Calculated properties

We ran DFT (PBEsol) on UOsGa5 (P4/mmm) ((100) plane strained biaxially by +3%) and found that its DOS within ~0.4 eV of EF is 0.844 states/eV per atom, its highest spin magnetic moment among all atomic sites is 1.755 μB, its energy difference ΔE with respect to the unstrained lattice is 23.47 meV/atom and its average in-plane normal stress (+ tensile, − compressive) is 6.631 GPa.
When TiNbMoCu (Pmmm) is calculated with DFT (r2SCAN), the DOS within ~0.4 eV of EF is 0.834 states/eV per atom.